Computed values

Calculations on Cd4STe3 (P-4m2) with DFT-PBE yield a volume of 33.5 Å³/atom.